First-principles data

[optB88-vdW//r2SCAN+rVV10] bare Ru(0001), reaction [C4H9S]* + TaCl5 → Cl* + [C4H9S]TaCl4 at a full inhibitor layer of butanethiol (bound by BuSH → C4H9S* + ½ H2; 5.7 per nm²), 1.57 nm² cell (remark: not checked against measurements; from a constrained structure, not a true saddle; the top may be a constrained point on the way into the layer): ΔE‡ relative to the separated reactants = 1.52 eV
[rev-vdW-DF2//r2SCAN+rVV10] bare TiN(100) surface, reaction Cu(dmap)2 → C10H23CuN2O2* + H* (by C-H scission, with the H going to the surface's N; Cu(dmap)2 = bis(1-dimethylamino-2-propoxo)copper), 1.78 nm² supercell (remark: r2SCAN+rVV10 missed its lab check on barriers): ΔE‡ relative to the separated reactants = -2.61 eV
[ωB97M-V//r2SCAN+rVV10] methylated amorphous SiO2 (a model of SiOCH), with 2.8 Si-CH3 and 1.4 OH per nm², reaction O-H* + Ir(MeCp)(chd) → O-Ir(MeCp)(chd·H)* (Ir(MeCp)(chd) = (1,3-cyclohexadiene)(methylcyclopentadienyl)iridium) at a full inhibitor layer of (dimethylamino)trimethylsilane (bound by SiMe3(NMe2) + H* → SiC3H9* + C2H7N; 0.7 per nm²), 1.45 nm² cell (remark: not checked against measurements; one patch of a glass that a learned potential made; the slab may have a lower form): ΔE‡ relative to the separated reactants = 1.26 eV, activation energy from the adsorbed state = 2.01 eV, change in transition-state energy due to the inhibitor (inhibited − uninhibited, most favorable site on each) = 0.64 eV, reaction energy from the separated reactants to the adsorbed products = -0.09 eV
[r2SCAN+rVV10] amorphous HfO2 with 6.7 OH per nm², reaction O-H* + MoCl5 → O-MoCl4* + HCl at a full inhibitor layer of trimethoxy(propyl)silane (bound by Si(nPr)(OMe)3 + H* → SiC5H13O2* + CH4O; 2.5 per nm²), 1.19 nm² cell (remark: not checked against measurements; from a constrained structure, not a true saddle; one patch of a glass that a learned potential made; the true top may be higher): ΔE‡ relative to the separated reactants = 0.90 eV, activation energy from the adsorbed state = 1.55 eV, change in transition-state energy due to the inhibitor (inhibited − uninhibited, most favorable site on each) = 2.84 eV
[r2SCAN+rVV10] clean copper (111) surface, reaction C4H7O2* + H2O → nPrCOOH + OH* at a full inhibitor layer of butanoic acid (bound by nPrCOOH → C4H7O2* + ½ H2; 6.1 per nm²), 1.48 nm² supercell (remark: this method missed its lab check on layers' densities and losses; a higher saddle may lie on the way; a lower path may exist): ΔE‡ relative to the separated reactants = 0.46 eV
[r2SCAN+rVV10] W(110) with a (2×1) overlayer of 0.5 ML O in threefold hollow sites, reaction MoO2Cl2 → MoO2Cl* + Cl*, 1.13 nm² supercell (remark: this method missed its lab check on barriers; a lower path may exist; a structure isn't fully relaxed; other bonds change too): ΔE‡ relative to the separated reactants = -2.26 eV
[rev-vdW-DF2//r2SCAN+rVV10] OH-terminated hexagonal La2O3(0001) at a coverage of 10.0 OH nm⁻², reaction O-H* + HfCp(NMe2)3 → O-Hf(C5H5)(NMe2)2* + HNMe2 (HfCp(NMe2)3 = (cyclopentadienyl)tris(dimethylamido)hafnium), 1.20 nm² supercell (remark: r2SCAN+rVV10 missed its lab check on barriers; the slab has a lower form; the surface has many forms, and lower ones may exist): ΔE‡ relative to the separated reactants = -0.76 eV
[HSE06-D3(BJ)//r2SCAN+rVV10] hydroxylated (0001) surface of wurtzite ZnO with 5.6 bridging OH groups per nm², reaction O-H* + Hf(NMe2)4 → O-Hf(NMe2)3* + HNMe2 (Hf(NMe2)4 = tetrakis(dimethylamido)hafnium) at a full inhibitor layer of aniline (bound by aniline + OH* → C6H6N* + H2O; 4.9 per nm²), less one molecule per cell,, 1.44 nm² supercell (remark: not checked against measurements; from a constrained structure, not a true saddle; its electronic state is in doubt; the polar slab has an unscreened field): ΔE‡ relative to the separated reactants = 3.28 eV, activation energy from the adsorbed state = 4.03 eV, change in transition-state energy due to the inhibitor (inhibited − uninhibited, most favorable site on each) = 6.35 eV
[r2SCAN+rVV10] disordered RuO2 layer on Ru(0001), with 3.8 OH per nm² (a model of ruthenium's native oxide), reaction Ru(tmm)(CO)3 → Ru(tmm)(CO)2* + CO (Ru(tmm)(CO)3 = tricarbonyl(trimethylenemethane)ruthenium) at a full inhibitor layer of 3-hexyne (bound by hexyne → C6H10*; 0.6 per nm²), 1.57 nm² supercell (remark: not checked against measurements; a spectator ligand has slipped on or left its metal; from a constrained structure, not a true saddle; one patch of a glass that a learned potential made; the true top may be higher): ΔE‡ relative to the separated reactants = 0.05 eV, change in transition-state energy due to the inhibitor (inhibited − uninhibited, most favorable site on each) = -0.27 eV
[optB88-vdW//r2SCAN+rVV10] Cu2O(100) model of the Cu native oxide, with 5.6 bridging OH sites per nm², reaction [C2H5O]* + HfCl4 → Cl* + [C2H5O]HfCl3 at a full inhibitor layer of ethanol (bound by EtOH + OH* → C2H5O* + H2O; 5.6 per nm²), less one molecule per cell,, 1.43 nm² supercell (remark: not checked against measurements; from a constrained structure, not a true saddle; the top may be a constrained point on the way into the layer): ΔE‡ relative to the separated reactants = -0.04 eV
[optB88-vdW//r2SCAN+rVV10] CoSi2(111) (bare, Si-Co-Si termination), reaction MoCl5 → MoCl4* + Cl* at a full inhibitor layer of (dimethylamino)trimethylsilane (bound by SiMe3(NMe2) → SiC5H14N* + H*; 2.7 per nm²), 1.10 nm² supercell (remark: not checked against measurements; includes a rearrangement of the surface; other bonds change too; the inhibitors move aside, over an unknown barrier; the top may be a constrained point on the way into the layer): ΔE‡ relative to the separated reactants = -0.62 eV, change in transition-state energy due to the inhibitor (inhibited − uninhibited, most favorable site on each) = 1.67 eV
[optB88-vdW//r2SCAN+rVV10] clean molybdenum (110) surface, reaction Mo(CO)6 → Mo(CO)5* + CO* at a full inhibitor layer of diethyl sulfide (bound by Et2S → C2H5S* + C2H5*; 2.6 per nm²), 1.54 nm² supercell (remark: not checked against measurements; other bonds change too; the inhibitors move aside, over an unknown barrier; the top may be a constrained point on the way into the layer): ΔE‡ relative to the separated reactants = 0.85 eV, change in transition-state energy due to the inhibitor (inhibited − uninhibited, most favorable site on each) = 5.17 eV
[HSE06-D3(BJ)//r2SCAN+rVV10] amorphous MoO3 surface bearing 4.1 OH groups per square nanometer, a model of the native oxide on Mo metal, reaction O-H* + MoO2Cl2 → O-MoO2Cl* + HCl at a full inhibitor layer of bis(dimethylamino)dimethylsilane (bound by SiMe2(NMe2)2 + H* → SiC4H12N* + C2H7N; 2.0 per nm²), 1.46 nm² supercell (remark: not checked against measurements; from a constrained structure, not a true saddle; one patch of a glass that a learned potential made): ΔE‡ relative to the separated reactants = 0.27 eV, activation energy from the adsorbed state = 1.03 eV, change in transition-state energy due to the inhibitor (inhibited − uninhibited, most favorable site on each) = 0.01 eV
[rev-vdW-DF2//r2SCAN+rVV10] bare W-terminated (0001) surface of WC, reaction [C6H5N]H* + Hf(NMe2)4 → [C6H5N]Hf(NMe2)3* + HNMe2 (Hf(NMe2)4 = tetrakis(dimethylamido)hafnium) at a full inhibitor layer of aniline (bound by aniline → C6H6N* + ½ H2; 3.4 per nm²), 0.88 nm² supercell (remark: not checked against measurements; the layer has a lower form): ΔE‡ relative to the separated reactants = -0.47 eV, reaction energy from the separated reactants to the adsorbed products = -1.39 eV, reaction energy from the separated reactants to the separated products = -0.61 eV
[r2SCAN+rVV10] clean cobalt (0001) surface, reaction Ru(acac)3 → C15H20O6Ru* + H* (by C-H scission; Ru(acac)3 = tris(acetylacetonato)ruthenium), 1.47 nm² supercell (remark: this method missed its lab check on barriers; a higher saddle may lie on the way): ΔE‡ relative to the separated reactants = -1.70 eV
[rev-vdW-DF2//r2SCAN+rVV10] a-Si3N4 slab terminated by NH2 (4.3 nm⁻²) and NH (4.3 nm⁻²), reaction N-H* + MoCp2H2 → N-MoH2(C5H5)* + CpH (MoCp2H2 = bis(cyclopentadienyl)dihydridomolybdenum) at a full inhibitor layer of acetic acid (bound by AcOH + NH2* → C2H3O2* + NH3; 4.3 per nm²), 1.16 nm² supercell (remark: not checked against measurements; from a constrained structure, not a true saddle; its edge-sharing tetrahedra may be unusually reactive; one patch of a glass that a learned potential made; the slab has a lower form): ΔE‡ relative to the separated reactants = 2.60 eV, activation energy from the adsorbed state = 3.35 eV, change in transition-state energy due to the inhibitor (inhibited − uninhibited, most favorable site on each) = 1.24 eV